First-principles data

rhombohedral Li₂NbOsS₆ (space group R3̄) (at 2 GPa) was studied in GGA-PBEsol, where its a-axis lattice constant equals 6.044 Å, its length of lattice vector c equals 15.75 Å, its calculated density equals 4.893 g/cm^3, its mean distance to the closest neighbouring atom equals 2.348 Å, its shortest center-to-vertex distance in the Nb coordination polyhedron equals 2.409 Å and its maximum distance from Nb to its first-shell neighbors equals 2.409 Å. hexagonal C₃InV₄ (space group P6₃/mmc) (+4.5% biaxial strain in the (0001) plane) was studied in GGA-PBE, where its a-axis lattice constant equals 3.094 Å, its length of lattice vector c equals 22.71 Å, its calculated density equals 6.255 g/cm^3, its mean distance to the closest neighbouring atom equals 2.179 Å, its shortest center-to-vertex distance in the V coordination polyhedron equals 2.023 Å and its maximum distance from V to its first-shell neighbors equals 2.166 Å. Within GGA-PBEsol, orthorhombic ordered Ta₀.₅Nb₀.₅P (space group Pmm2) (-2% biaxial strain in the (001) plane) is found to have an a-axis lattice constant of 3.250 Å, a b-axis length of 3.250 Å, a length of lattice vector c of 11.52 Å, a calculated density of 9.168 g/cm^3, a mean distance to the closest neighbouring atom of 2.496 Å and a shortest center-to-vertex distance in the P coordination polyhedron of 2.493 Å. monoclinic NiO₆Rb₄V₂ (space group C2/m) was studied in PBE+U, where its a-axis lattice constant equals 9.852 Å, its b-axis length equals 6.498 Å, its length of lattice vector c equals 8.293 Å and its angle β between the conventional lattice vectors a and c equals 91.90 degrees. trigonal Bi₂S₃Sb (space group P3̄m1) (at 2 GPa) was studied in DFT-LDA, where its a-axis lattice constant equals 4.372 Å, its length of lattice vector c equals 8.097 Å, its calculated density equals 7.879 g/cm^3, its mean distance to the closest neighbouring atom equals 2.853 Å, its shortest center-to-vertex distance in the Sb coordination polyhedron equals 2.836 Å and its maximum distance from Sb to its first-shell neighbors equals 2.836 Å. Within GGA-PBEsol, orthorhombic Fe₂NiPt (space group Pmmm) is found to have an a-axis lattice constant of 2.609 Å, a b-axis length of 3.618 Å, a length of lattice vector c of 5.148 Å, a calculated density of 12.49 g/cm^3, a mean distance to the closest neighbouring atom of 2.480 Å and a shortest center-to-vertex distance in the Pt coordination polyhedron of 2.574 Å. Within GGA-PBEsol, trigonal C₂Mo₃N₂Nb (space group P3m1) (-1.6% uniaxial strain along [11-20]) is found to have an a-axis lattice constant of 2.888 Å, a length of lattice vector c of 11.39 Å, a calculated density of 8.825 g/cm^3, a mean distance to the closest neighbouring atom of 2.161 Å, a shortest center-to-vertex distance in the C coordination polyhedron of 2.137 Å and a maximum distance from C to its first-shell neighbors of 2.237 Å. A sheet of Ca2CuO2Br2 was studied in GGA-PBEsol, where its a-axis lattice constant equals 3.816 Å, its mean distance to the closest neighbouring atom equals 2.370 Å, its distance between the outermost atomic planes equals 5.956 Å, its shortest center-to-vertex distance in the Br coordination polyhedron equals 2.978 Å and its maximum distance from Br to its first-shell neighbors equals 3.056 Å. trigonal Al₂InN₃ (space group P3̄m1) (-2% biaxial strain in the (0001) plane) was studied in GGA-PBE, where its a-axis lattice constant equals 2.967 Å, its length of lattice vector c equals 7.564 Å, its calculated density equals 6.072 g/cm^3, its mean distance to the closest neighbouring atom equals 2.087 Å, its shortest center-to-vertex distance in the Al coordination polyhedron equals 2.043 Å and its maximum distance from Al to its first-shell neighbors equals 2.076 Å. Within r²SCAN, Ta7NbC2N2 (space group Pm) is found to have an a-axis lattice constant of 4.899 Å, a b-axis length of 3.101 Å, a length of lattice vector c of 10.76 Å, a calculated density of 14.34 g/cm^3, a mean distance to the closest neighbouring atom of 2.171 Å and an angle β between the conventional lattice vectors a and c of 90.15 degrees. Within PBE+D3(BJ), hexagonal ordered W₀.₅Mo₀.₅PCl (space group P6̄m2) (at 1.5 GPa) is found to have an a-axis lattice constant of 2.996 Å, a length of lattice vector c of 12.67 Å, a calculated density of 6.961 g/cm^3, a mean distance to the closest neighbouring atom of 2.489 Å, a shortest center-to-vertex distance in the P coordination polyhedron of 2.460 Å and a maximum distance from P to its first-shell neighbors of 2.460 Å. In3PAsSb (space group Cm) (+1.5% uniaxial strain along [100]) was studied in r²SCAN, where its a-axis lattice constant equals 14.73 Å, its b-axis length equals 4.366 Å, its length of lattice vector c equals 6.167 Å, its calculated density equals 5.309 g/cm^3, its mean distance to the closest neighbouring atom equals 2.629 Å and its shortest center-to-vertex distance in the P coordination polyhedron equals 2.574 Å. Within GGA-PBEsol, orthorhombic ordered ZnS₀.₂₅Se₀.₅Te₀.₂₅ (space group Pmm2) (-1% uniaxial strain along [100]) is found to have an a-axis lattice constant of 3.980 Å, a b-axis length of 4.019 Å, a length of lattice vector c of 11.34 Å, a calculated density of 5.299 g/cm^3, a mean distance to the closest neighbouring atom of 2.426 Å and a shortest center-to-vertex distance in the Zn coordination polyhedron of 2.356 Å. tetragonal Cu₃MnNi₄ (space group I4/mmm) was studied in GGA-PBE, where its a-axis lattice constant equals 5.127 Å, its length of lattice vector c equals 7.015 Å, its calculated density equals 8.650 g/cm^3, its mean distance to the closest neighbouring atom equals 2.522 Å, its shortest center-to-vertex distance in the Mn coordination polyhedron equals 2.522 Å and its maximum distance from Mn to its first-shell neighbors equals 2.564 Å. Within GGA-PBEsol, SnGe (space group F-43m) is found to have an a-axis lattice constant of 6.109 Å, a calculated density of 5.574 g/cm^3 and a mean distance to the closest neighbouring atom of 2.645 Å. monoclinic GeMgO₄Sn₂ (space group Cm) (at 2 GPa) was studied in rev-vdW-DF2, where its a-axis lattice constant equals 4.656 Å, its b-axis length equals 4.493 Å, its length of lattice vector c equals 11.29 Å, its calculated density equals 5.702 g/cm^3, its mean distance to the closest neighbouring atom equals 2.039 Å and its shortest center-to-vertex distance in the Sn coordination polyhedron equals 2.105 Å.